We ran HISS on N_O in amorphous In-Zn oxide (In:Zn = 1:2) (first coordination shell of the O site before defect formation: Zn 2.00 Å, In 2.08 Å, Zn 2.09 Å, In 2.09 Å) (remark: a learned potential made the glass; not checked against measurements, and a related check on crystals missed; a single hole may be bound too weakly; one site in one model; may include the glass's own relaxation; includes a lasting rearrangement of the glass) and found that its transition level below conduction band (+1/0) is 0.16 eV and its transition level above valence band (+1/0) is 2.83 eV.
We ran r2SCAN meta-GGA on the Si_Y–H_i complex in C-type Y2O3 (charge +2, C1 symmetry, local vibrational mode: the 7th highest of 7) (remark: its lab check passed, but had no case like this) and found that its harmonic wavenumber is 733 cm-1 and its harmonic wavenumber (³⁰Si in place of ²⁸Si at the defect's Si) is 729 cm-1.
We ran r²SCAN+rVV10 on the band of the rock of CH3 bonded to N (mixed with the antisymmetric deformation of CH3 bonded to N; the highest in wavenumber of 3 such; 4 modes per cell) at the reacting site after the step Hf(NMe2)4 → Hf(NMe2)3* + NMe2* on p(2×2) asymmetric-dimer phase of bare Ge(100) (cell area 1.3 nm²) (remark: the product may have lower forms) and found that its harmonic wavenumber (intensity-weighted mean) is 1274 cm-1 and its harmonic wavenumber with D in place of H is 1176 cm-1.
We ran harmonic transition-state theory on optB88-vdW//rev-vdW-DF2 on the reaction Pt(MeCp)(CH3)2* → Pt(CH3)2* + (MeCp)* on Pt(111) (remark: the same calculation in rev-vdW-DF2 missed its lab check on barriers; an adsorbate's ring lies on the surface, and has nearly left its metal) and found that its log10 of the forward rate constant in s⁻¹ (200 °C) is 11.1, its log10 of the forward rate constant in s⁻¹ (300 °C) is 11.6 and its log10 of the forward rate constant in s⁻¹ (400 °C) is 11.9.
We ran r2SCAN meta-GGA on a Ge dangling bond (backed by two Ge and one O) with added OH near the interface of Al2O3 on Ge(001) (0.2 Å into the Ge from interface 2, the lower (001) face of Ge against Al2O3) (remark: one site in one model; the site was built around H, so may be tight; a lower structure may be missing; the passivant also bonds to other atoms; not checked against measurements) and found that its binding energy (positive if bound) relative to a free OH radical (charge 0 before and after) is 3.45 eV, its binding energy (positive if bound) relative to a free OH radical (Fermi level at the VBM of Ge) is 3.39 eV, its binding energy (positive if bound) relative to a free OH radical (Fermi level at mid-gap of Ge) is 3.26 eV and its binding energy (positive if bound) relative to a free OH radical (Fermi level at the CBM of Ge) is 3.13 eV.
When a C atom (bonded to H and 2 C, and to Co of the surface; one of 4 alike) of intact adsorbed CoCp2 on bare Co(0001) (coverage 1.19 per nm²) is calculated with r²SCAN ΔSCF on r²SCAN+rVV10 geometries (remark: its lab check passed, but had no case like this; partly dissociated, with a bond stretched by over 18%; at best metastable, as a reacted form is lower), the core-level C 1s binding energy (from the Fermi level, calibrated to one measured line) is 283.83 eV.
We ran PBEsol on r²SCAN geometries on Mo_Rh in cubic RhAl (#221) (element-rich limits at μi = μi(pure element) or where a vacancy formation energy reaches zero, other compounds neglected) (remark: not checked against measurements) and found that its solution energy (Rh-rich, Mo from bulk Mo) is 2.16 eV and its solution energy (Al-rich, Mo from bulk Mo) is 0.23 eV.
We ran HSE06 hybrid DFT on Zr on In's site next to interstitial F in bixbyite In2O3 (Ia-3) (charge +1, spin 1/2, on the In site with 6 O at a mean 2.19 Å, about C1 symmetry, nucleus: In with 6 O at 2.09 to 2.23 Å, 2.13 Å from the atom with the most spin) (remark: a lower, rearranged state exists) and found that its quadrupole coupling eQVzz/h of ¹¹⁵In is 138 MHz, its field-gradient asymmetry η is 0.59, its net spin on the atom (in its Voronoi cell) is -0.005 electrons, its net s spin on the atom (in its PAW sphere) is -0.004 electrons and its net p spin on the atom (in its PAW sphere) is -0.007 electrons.
When the gas-phase reaction Ti(NEt2)(OMe)3 → Ti(OMe)3 + NEt2 is calculated with a collision-limit estimate on ωB97M(2)//PBE0-D3(BJ) (remark: not checked against measurements), the log10 of an upper bound on the high-pressure rate constant in s⁻¹ (200 °C) is -12.3, the log10 of an upper bound on the high-pressure rate constant in s⁻¹ (300 °C) is -6.6 and the log10 of an upper bound on the high-pressure rate constant in s⁻¹ (400 °C) is -2.6.
When the recoil ejection of HfS from the surface of initially bare m-HfO2(-111) in which O has been exchanged for S, 6.9 per nm² (whole HfS group kicked away from the surface along its normal, ligands shared with neighbours included, 4 Hf-S and 1 S-Hf surface bonds, Hf 1.21 Å below the topmost atom, 1.31 nm² slab cell at 0 K) is calculated with r²SCAN molecular dynamics (remark: not checked against measurements), the outward kinetic energy left to the HfS3 once it has escaped (estimated after a recoil of 16.34 eV) is 0.32 eV and the outward kinetic energy left to the HfS3 once it has escaped (estimated after a recoil of 18.45 eV) is 3.2 eV.
We ran HSE06 hybrid DFT on Ru_Al in wurtzite AlN (charge -1, spin 1, about C3v symmetry, nucleus: Al with 4 N at 1.85 to 1.92 Å, 2.92 Å from the atom with the most spin, mean of 3 alike) (remark: the ground state is unsure; the isotropic part lacks core polarization) and found that its principal ²⁷Al hyperfine value (smallest in size) is 0.56 MHz, its principal ²⁷Al hyperfine value (middle in size) is -1.62 MHz and its principal ²⁷Al hyperfine value (largest in size) is -1.75 MHz.
When the substitutional-interstitial Si-O pair (Si on the Al site) in cubic RuAl (#221) (CsCl prototype, 108 atoms in the defect-free supercell) is calculated with PBEsol on rescaled r²SCAN geometries (remark: not checked against measurements), the binding energy (of the most stable configuration found, positive if they attract) is 0.001 eV.
We ran r2SCAN meta-GGA on an O atom (bonded to 1 In and 2 Ga; 3.33 Å from the defect) at an O vacancy with one H 2.1 Å away (charge -1; as H on metal; the missing O was bonded to 3 Ga; the metals nearest to the vacant site are Ga at 1.7 Å, In at 1.7 Å, Ga at 2.7 Å, Ga at 3.3 Å and Ga at 3.4 Å) in amorphous ternary oxide containing indium and gallium in a mole ratio of 1 to 1 (remark: such values missed their lab check; a learned potential made the glass; metals trap two of the electrons, and in HSE06 such forms are almost never as stable as charge +1; includes a lasting rearrangement of the glass) and found that its quadrupole coupling C_Q of ¹⁷O is 3.54 MHz and its field-gradient asymmetry η is 0.67.
We ran r²SCAN+rVV10 on a bilayer of SnSSe (Se-Sn-S from the bottom) on SnS2 in AbC AcB stacking (stacking written from the bottom layer up, anion sites capitalized, lattice mismatch fully accommodated by strain) (remark: not checked against measurements) and found that its valence band maximum relative to the vacuum above (at Γ) is -6.544 eV, its share of the valence band maximum on layer 1 from the bottom is 0.00 %, its share of the valence band maximum on layer 2 from the bottom is 100 %, its conduction band minimum relative to the vacuum above (at M) is -5.518 eV, its share of the conduction band minimum on layer 1 from the bottom is 73 % and its share of the conduction band minimum on layer 2 from the bottom is 27 %.
We ran harmonic transition-state theory on r²SCAN+rVV10//rev-vdW-DF2 on the process Mo(NH3)Br(a) → Mo(HBr)(NH2)(a) on a β-Mo2N(001) slab terminated by Mo/N (remark: the same calculation in rev-vdW-DF2 missed its lab check on barriers; the path's real top is probably higher; only an estimate, as no saddle converged) and found that its log10 of the forward rate constant in s⁻¹ (200 °C) is -13.7, its log10 of the forward rate constant in s⁻¹ (300 °C) is -8.9, its log10 of the forward rate constant in s⁻¹ (400 °C) is -5.5 and its log10 of the backward rate constant in s⁻¹ (300 °C) is 6.3.
We ran r²SCAN+rVV10 on polar orthorhombic (Pca21) HfO2 with Ca on 6.25% of the cation sites and compensating vacancies on 3.12% of the O sites ((001) film biaxially strained by +2%, one Hf30Ca2O62 SQS, P reversal in 32 f.u., lowest path found, path unconstrained) and found that its volume per cation site (at the transition state) is 34.47 Å³ and its calculated band gap (at the transition state) is 4.02 eV.
We ran PBEsol ΔSCF on HSE06 geometries on an N atom (bonded to 3 Ga at 1.85 to 1.86 Å; 0.0 Å from the defect's centre; 1.1 Å into the GaN from the interface at the N face (000-1) of GaN) at an N dangling bond (backed by three Ga) (charge -1; 1.1 Å into the GaN from the interface at the N face (000-1) of GaN) in a stack of HfO2-on-GaN heterostructure with (0001) substrate orientation (remark: atoms' shifts narrowly missed their lab check; one small model of the interface) and found that its core-level N 1s binding-energy shift (relative to the mean line inside the GaN without the defect) is -1.65 eV, its initial-state part of the N 1s shift (relative to the mean line inside the GaN without the defect) is -1.61 eV and its final-state (screening) part of the N 1s shift (relative to the mean line inside the GaN without the defect) is -0.04 eV.
When the Mg_Hf–H_i complex in ordered Hf0.5Zr0.5O2 (#7) (μ_tot(q = -2) = 1 μB, μ_tot(q = -3) = 0 μB) is calculated with HSE06 + one-dimensional multiphonon theory (remark: one charge is never the lowest (negative U); the pair isn't bound at some charges; one vibration describes it poorly; the host also self-traps holes; other routes probably dominate; such values missed their lab check badly, and real capture can be far faster), the direct multiphonon capture cross-section at 300 K (hole capture at charge -3) is 9.3e-17 cm², the direct multiphonon capture cross-section at 150 K (hole capture at charge -3) is 7.9e-17 cm², the direct multiphonon capture cross-section at 450 K (hole capture at charge -3) is 1.7e-16 cm², the direct multiphonon capture coefficient at 300 K (hole capture at charge -3) is 6.8e-10 cm³/s and the activation energy of the capture cross-section near 300 K (hole capture at charge -3) is 0.03 eV.
We ran r²SCAN+rVV10 on anatase TiO2 (101) (bulk I41/amd, free-standing slab, 6 cation layers) (2×1 supercell, non-passivated, 2 Y_Ti and 1 V_O in each 39 Å² cell, dopants placed in the interior (middle) layers) (remark: not checked against measurements; the k-mesh can miss a band edge) and found that its ionisation energy (face with the higher vacuum level) is 7.69 eV, its ionisation energy (face with the lower vacuum level) is 7.51 eV, its electron affinity (face with the higher vacuum level) is 4.87 eV, its electron affinity (face with the lower vacuum level) is 4.69 eV and its calculated band gap (counting any surface states) is 2.82 eV.
We ran optB88-vdW//rev-vdW-DF2 on O2(ads) → 2 O(ads) on acac-covered Rh(211) (1.7 ligands nm⁻²) (1.78 nm² cell, acac: acetylacetonate) (remark: the same calculation in rev-vdW-DF2 missed its lab check on clean surfaces' barriers) and found that its reverse activation barrier from the separately adsorbed products is 2.61 eV.
We ran DD-PBE0 on HSE06 geometries on Mo on Si's site in 3C-SiC (F-43m) (3C polytype, charge +1, spin 1/2, about D2d symmetry, nucleus: C with 4 Si at 1.88 to 1.89 Å, 3.63 Å from the atom with the most spin, mean of 4 alike) and found that its isotropic ¹³C hyperfine coupling a is -0.78 MHz, its axial ¹³C hyperfine coupling b (A∥ = a + 2b) is 0.23 MHz and its net spin on the atom (in its Voronoi cell) is 0.000 electrons.
When HCOO on PF3/Ru(0001) at a precoverage of 2.9 PF3/nm² (surface cell area 1.02 nm²) is calculated with rev-vdW-DF2, the shortest bond from adsorbate O to surface Ru is 2.10 Å, the O-C bond length within the adsorbate is 1.27 Å and the C-H bond length within the adsorbate is 1.10 Å.
We ran RPBE//rev-vdW-DF2 on NH2 on Al/Ni-terminated NiAl(110) in the presence of preadsorbed NH (6.4 × 10¹⁴ cm⁻²) (surface cell area 0.94 nm²) (remark: the same calculation in rev-vdW-DF2 missed its lab check on clean surfaces) and found that its formation energy (against NH3(g) and H2(g)) is 0.11 eV and its change in adsorption energy from the clean surface (positive if weaker) is 0.09 eV.
When Au on Si's site next to interstitial vanadium (V, which isn't a vacancy) in diamond cubic Si (Fd-3m) (net spin 2 μB at charge +2 and 1 μB at charge +1) is calculated with DD-r²SCAN (remark: may be a broken-symmetry spin state), the mass-weighted displacement ΔQ between the charge states (+2/+1) is 1.20 amu^½ Å and the largest displacement of an atom between the charge states (+2/+1) is 0.08 Å.
When a Ga atom (bonded to 4 O; 3.72 Å from the defect) at interstitial H (charge +1; as a hydroxyl; nearest metals Zn at 2.4 Å, In at 2.5 Å, Zn at 2.5 Å, Ga at 2.6 Å and Zn at 2.7 Å) in amorphous multicomponent oxide with In, Ga and Zn cations in a mole ratio of 3:2:1 is calculated with HSE06 on r²SCAN geometries (remark: such values missed their lab check; a learned potential made the glass), the quadrupole coupling C_Q of ⁷¹Ga is -19.7 MHz.
When vanadium replacing Mo in 2H-MoTe2 (#194) is calculated with DD-RSH-CAM (remark: this method missed its lab check), the highest stable charge is 0.00 e and the lowest stable charge is -1 e.
We ran ωB97X-D3(BJ) on the transition state of the gas-phase silylation Pt(MeCp)(CH3)3 + SiHCl3 → Pt(SiCl3)(MeCp)(CH3)2 + CH4 (singlet path) and found that its magnitude of the imaginary frequency is 523 cm-1, its Pt-H distance (additional bond between the two reactants) is 1.54 Å, its Pt-H Mayer bond order (additional bond between the two reactants) is 0.60, its C-Si distance (additional bond between the two reactants) is 2.71 Å, its C-Si Mayer bond order (additional bond between the two reactants) is 0.22 and its total Hirshfeld charge on the first reactant's atoms is 0.02 e.
When In migration by the interstitial mechanism in Ta2AlC (P63/mmc) is calculated with PBEsol on r²SCAN geometries (remark: not checked against measurements; may be too low, as another hop didn't converge), the migration barrier (within the (001) plane) is 0.14 eV, the upper bound on the migration barrier (in all three dimensions) is 8.87 eV and the solution energy at the highest saddle (against bulk In) is 2.86 eV.
When a C atom (in C5H16NSi, which has no bond to the surface; bonded to 3 H and Si; C-Si 1.86 Å) of reacted SiMe3(NMe2) (turned into C5H16NSi (with H from the slab, with no bond to the surface)) on α-quartz SiO2(10-10) with 7.6 vicinal ≡Si-OH per nm² (coverage 0.76 × 10¹⁴ cm⁻²) is calculated with PBEsol ΔSCF on r²SCAN+rVV10 geometries (remark: not checked against measurements; other products may be lower), the core-level C 1s binding-energy shift (relative to C bonded to 3 H and Si in gaseous SiMe3(NMe2)) is 1.24 eV.
When the reaction CHCHCHCHCHCH* + O* → CHCHCHCHCCH* + OH* on W(110) is calculated with r²SCAN+rVV10//rev-vdW-DF2 (remark: not checked against measurements), the reaction energy (each species adsorbed separately) is 0.32 eV.
We ran HSE06 on r²SCAN geometries on an In atom (bonded to 6 O; 4.00 Å from the defect) at an O vacancy holding two H (charge 0; as two H on metals; the missing O was bonded to 3 In and 1 Zn; nearest metals In at 2.1 Å, In at 2.1 Å, Zn at 2.3 Å, In at 2.5 Å and Zn at 2.9 Å) in amorphous In-Ga-Zn oxide (In:Ga:Zn = 3:1:1) (remark: such values missed their lab check, which had only other elements; a learned potential made the glass) and found that its quadrupole coupling C_Q of ¹¹⁵In is -430 MHz.
When a zero-bias MIM junction of FE Hf0.5Zr0.5O2(001) (Pca2_1) with Pt(110) on both sides (idealized single-domain stack with sharp interfaces, ordered alloy film of 8 cation planes, its in-plane lattice imposed on cubic close-packed Pt, polarization taken as the change from cubic fluorite) is calculated with LDA on r²SCAN+rVV10 geometries (remark: the same calculation in r2SCAN+rVV10 missed its lab check; the electrode is strained by up to 5.7%; an electrode reconstructed; includes any change in the interface's bonding), the change in the electron barrier on polarization switching (pointing away from the electrode minus toward it) is -0.80 eV.